CaPdP (space group P6_3/mmc) by GGA-PBEsol => DOS near EF (about ±0.2 eV) 0.611 states/eV per atom
Ba5Al6 (space group P-6m2) by TPSS (remark: doubtful: it includes the strain energy of another functional's geometry) => formation energy per atom -0.21 eV per atom